Computed values

Task: estimate the PBEsol on HSE06 geometries result for a pair made of N substituting for O and Si substituting for La in A-La2O3 (charge +1, spin 1/2, on the O site with 6 La at a mean 2.73 Å, about Cs symmetry, nucleus: La with 6 O at 2.39 to 2.73 Å and 1 N at 2.41 Å, 2.41 Å from the atom with the most spin) (remark: this charge is never the stable one; the isotropic part lacks core polarization).
Answer: isotropic ¹³⁹La hyperfine coupling a 229 MHz and axial ¹³⁹La hyperfine coupling b (A∥ = a + 2b) 72.1 MHz